Computed values

crystal & symmetry & theory & result \\
\hline
LaSc$_2$Al$_3$ & P4/mmm & r2SCAN & imaginary part of the dielectric constant due to interband transitions at 3 eV 14; imaginary part of the dielectric constant due to interband transitions at 5 eV 5.8 \\
Y2Rh2Ge & C2/c & r2SCAN & imaginary part of the dielectric constant due to interband transitions at 3 eV 14; imaginary part of the dielectric constant due to interband transitions at 5 eV 8.3 \\
HfNb$_2$Ge & Cmcm & r2SCAN & imaginary part of the dielectric constant due to interband transitions at 3 eV 18; imaginary part of the dielectric constant due to interband transitions at 5 eV 11 \\
Li$_2$Ti$_2$RhIrGa$_2$ & P$\bar{4}$m2 & r2SCAN & imaginary part of the dielectric constant due to interband transitions at 0.5 eV 16; imaginary part of the dielectric constant due to interband transitions at 0.75 eV 9.4; imaginary part of the dielectric constant due to interband transitions at 1 eV 5.9; imaginary part of the dielectric constant due to interband transitions at 1.25 eV 3.3; imaginary part of the dielectric constant due to interband transitions at 1.5 eV 8.1; imaginary part of the dielectric constant due to interband transitions at 2 eV 30 \\
Au3GaSn2 & I4/mmm & r2SCAN & imaginary part of the dielectric constant due to interband transitions at 3 eV 5.5; imaginary part of the dielectric constant due to interband transitions at 5 eV 3.3 \\
Cr$_2$TaO$_6$ & P$\bar{3}$1m & r2SCAN+U & imaginary part of the dielectric constant due to interband transitions at 3 eV 2.0; imaginary part of the dielectric constant due to interband transitions at 5 eV 7.0 \\
Au$_7$In$_2$SnSb$_2$ & C2/m & r2SCAN & imaginary part of the dielectric constant due to interband transitions at 0.5 eV 101; imaginary part of the dielectric constant due to interband transitions at 0.75 eV 68; imaginary part of the dielectric constant due to interband transitions at 1 eV 47; imaginary part of the dielectric constant due to interband transitions at 1.25 eV 37; imaginary part of the dielectric constant due to interband transitions at 1.5 eV 33; imaginary part of the dielectric constant due to interband transitions at 2 eV 21 \\
BaNbV$_2$O$_8$ & P$\bar{3}$m1 & r2SCAN+U & imaginary part of the dielectric constant due to interband transitions at 0.5 eV 5.6; imaginary part of the dielectric constant due to interband transitions at 0.75 eV 6.4; imaginary part of the dielectric constant due to interband transitions at 1 eV 4.1; imaginary part of the dielectric constant due to interband transitions at 1.25 eV 1.3; imaginary part of the dielectric constant due to interband transitions at 1.5 eV 0.42; imaginary part of the dielectric constant due to interband transitions at 2 eV 0.13 \\
Co$_2$Ir & P6/mmm & r2SCAN & imaginary part of the dielectric constant due to interband transitions at 0.5 eV 22; imaginary part of the dielectric constant due to interband transitions at 0.75 eV 42; imaginary part of the dielectric constant due to interband transitions at 1 eV 51; imaginary part of the dielectric constant due to interband transitions at 1.25 eV 45; imaginary part of the dielectric constant due to interband transitions at 1.5 eV 38; imaginary part of the dielectric constant due to interband transitions at 2 eV 38 \\
YCu$_3$Zn$_2$ & P6/mmm & r2SCAN & imaginary part of the dielectric constant due to interband transitions at 3 eV 7.1; imaginary part of the dielectric constant due to interband transitions at 5 eV 6.2 \\
PuRh3 & Pm-3m & r2SCAN & imaginary part of the dielectric constant due to interband transitions at 0.5 eV 52; imaginary part of the dielectric constant due to interband transitions at 0.75 eV 47; imaginary part of the dielectric constant due to interband transitions at 1 eV 42; imaginary part of the dielectric constant due to interband transitions at 1.25 eV 31; imaginary part of the dielectric constant due to interband transitions at 1.5 eV 32; imaginary part of the dielectric constant due to interband transitions at 2 eV 29 \\
molybdenum digermanide & P6$_2$22 & r2SCAN & imaginary part of the dielectric constant due to interband transitions at 3 eV 22; imaginary part of the dielectric constant due to interband transitions at 5 eV 18 \\
Y2P & Pnma & r2SCAN & imaginary part of the dielectric constant due to interband transitions at 3 eV 11; imaginary part of the dielectric constant due to interband transitions at 5 eV 7.7 \\
Sc$_3$Te$_4$ & Pbam & r2SCAN+rVV10 & imaginary part of the dielectric constant due to interband transitions at 0.5 eV 6.4; imaginary part of the dielectric constant due to interband transitions at 0.75 eV 7.6; imaginary part of the dielectric constant due to interband transitions at 1 eV 4.9; imaginary part of the dielectric constant due to interband transitions at 1.25 eV 4.5; imaginary part of the dielectric constant due to interband transitions at 1.5 eV 4.2; imaginary part of the dielectric constant due to interband transitions at 2 eV 7.4 \\
Zr$_2$TiPd$_4$P$_4$ & Pm & r2SCAN & imaginary part of the dielectric constant due to interband transitions at 3 eV 14; imaginary part of the dielectric constant due to interband transitions at 5 eV 8.3 \\
Li2PuN2 & P-3m1 & r2SCAN & imaginary part of the dielectric constant due to interband transitions at 3 eV 2.8; imaginary part of the dielectric constant due to interband transitions at 5 eV 6.3 \\